Simulation summary

HSE06 gives a neutral calcium-on-silicon antisite defect (Ca_{Si}) (site 2 of 3) in Ca2RuPt3Si4 (P-4m2) (cell size N_atoms = 40) an electronic DOS in a window of about ±0.4 eV centered on the Fermi energy of 0.285 states/eV per atom. r2SCAN gives Y5Cd (P4/mmm) an electronic DOS in a window of about ±0.4 eV centered on the Fermi energy of 1.430 states/eV per atom, a G_H of 20.86 GPa, a polycrystalline Young's modulus (Hill) of 53.51 GPa, a C11 of 68.73 GPa, a C12 of 18.75 GPa and a C13 of 35.13 GPa. rVV10 predicts that a neutral vacant germanium site (Va_{Ge}) (site 3 of 4) in Ge4Bi3InTe10 (Pm) (cell size N_atoms = 36) (remark: doubtful: the average over energy may be far from the value at the Fermi level itself, and can even change the other way) has an electronic DOS in a window of about ±0.4 eV centered on the Fermi energy of 0.370 states/eV per atom. PBEsol predicts that Cu2AlTeSe2 (Cm) has an electronic DOS in a window of about ±0.4 eV centered on the Fermi energy of 0.506 states/eV per atom. PBEsol gives Be17Zr2 (R-3m) an electronic DOS in a window of about ±0.4 eV centered on the Fermi energy of 0.162 states/eV per atom. HSE06 gives silicon substituting for indium (Si_{In}) in D019 Ni3In (1 of 6 replaced) an electronic DOS in a window of about ±0.4 eV centered on the Fermi energy of 0.331 states/eV per atom, a spin polarization P close to the Fermi level of -23.98 % and a maximum site-projected spin moment of 0.682 μ_B. LDA predicts that Ni2Se3 (R-3) has an electronic DOS in a window of about ±0.4 eV centered on the Fermi energy of 0.587 states/eV per atom. optPBE-vdW gives V2WMoS8 (P-6m2) an electronic DOS in a window of about ±0.4 eV centered on the Fermi energy of 0.273 states/eV per atom, a spin polarization P close to the Fermi level of -26.77 % and a maximum site-projected spin moment of 0.760 μ_B. r2SCAN gives a neutral vacant antimony site (Va_{Sb}) in Sc6Sb2As3Te (C2/m) (cell size N_atoms = 36) an electronic DOS in a window of about ±0.4 eV centered on the Fermi energy of 0.367 states/eV per atom. PBEsol predicts that a neutral scandium-on-zinc antisite defect (Sc_{Zn}) in Sc4Pd2NiZn (R-3m) (cell size N_atoms = 32) has an electronic DOS in a window of about ±0.4 eV centered on the Fermi energy of 0.876 states/eV per atom. LAK predicts that bismuth substituting for selenium (Bi_{Se}) (4-fold site) in CuBSe2 (C2/m) (1 of 16 replaced) has an electronic DOS in a window of about ±0.4 eV centered on the Fermi energy of 0.269 states/eV per atom. r2SCAN predicts that chlorine substituting for oxygen (Cl_{O}) in AgCd2GaO4 (I-42m) (1 of 16 replaced) has an electronic DOS in a window of about ±0.4 eV centered on the Fermi energy of 0.050 states/eV per atom. r²SCAN+SOC predicts that Sc3SiTe2 (C2/m) has an electronic DOS in a window of about ±0.4 eV centered on the Fermi energy of 0.416 states/eV per atom. r²SCAN+D3(BJ) gives Pt3S3Te2Se (Cm) an electronic DOS in a window of about ±0.4 eV centered on the Fermi energy of 0.182 states/eV per atom, a G_H of 33.53 GPa, a polycrystalline Young's modulus (Hill) of 82.35 GPa, a formation energy referenced to the Cm phases of PtSSe and PtSTe of -6.564 meV atom⁻¹ and a Voigt-Reuss-Hill Poisson ratio ν_VRH of 0.228. HSE06 predicts that a neutral O interstitial in TaRuPtPd (Pmmm) (32-atom cell) has an electronic DOS in a window of about ±0.4 eV centered on the Fermi energy of 0.452 states/eV per atom. HISS gives Ag substituting for Pd in delta-Pd2Al3 (P-3m1) (1 in 18) an electronic DOS in a window of about ±0.4 eV centered on the Fermi energy of 0.193 states/eV per atom. optB88-vdW predicts that Ba2Pt6SnGe (C2/m) has an electronic DOS in a window of about ±0.4 eV centered on the Fermi energy of 0.339 states/eV per atom. PBEsol gives Au substituting for Ag (next to 8 Ag and 4 Sn) in Ag5Sn2 (P-1) (1 in 20) an electronic DOS in a window of about ±0.4 eV centered on the Fermi energy of 0.305 states/eV per atom. optB88-vdW gives the neutral fluorine interstitial (F_{i}) in SrCu3O4 (Pm-3n) (cell size N_atoms = 32) an electronic DOS in a window of about ±0.4 eV centered on the Fermi energy of 0.436 states/eV per atom. r2SCAN predicts that Cr substituting for Mn in BaMnNiP2 (I-4m2) (1 in 5) has an electronic DOS in a window of about ±0.4 eV centered on the Fermi energy of 0.487 states/eV per atom. OFR2 gives a neutral vacant strontium site (Va_{Sr}) in Sr2Pt3AgAl4 (P-4m2) (cell size N_atoms = 30) an electronic DOS in a window of about ±0.4 eV centered on the Fermi energy of 0.496 states/eV per atom. LDA predicts that Sc9NbGe6 (P-31m) (two widely spaced dopants) (remark: doubtful: the average over energy may be far from the value at the Fermi level itself, and can even change the other way) has an electronic DOS in a window of about ±0.4 eV centered on the Fermi energy of 0.735 states/eV per atom. LDA gives Pt2Cu4Al9 (R3) an electronic DOS in a window of about ±0.4 eV centered on the Fermi energy of 0.237 states/eV per atom. PBEsol predicts that oxygen substituting for nitrogen (O_{N}) (site 2 of 3) in Ti8Al2C3N3 (P3m1) (x_O = 11.1%) has an electronic DOS in a window of about ±0.4 eV centered on the Fermi energy of 0.423 states/eV per atom.